Task: estimate the r2SCAN result for V4RhPt in F-43m.
Answer: volume per atom 13 Å3/atom

Q: What does PET-OMat-S (machine-learned potential) give for W2Mo2CrC5 in Pm (Amm2 order with 25% unlike pairs)?
A: The volume per atom is 10 Å3/atom.

Q: What does HSE06 give for WIrCu4 in F-43m?
A: The calculated energy band gap is 0.0 eV.

Task: estimate the HSE06 result for Sn6GeSi3 in R3m.
Answer: calculated energy band gap 0.0 eV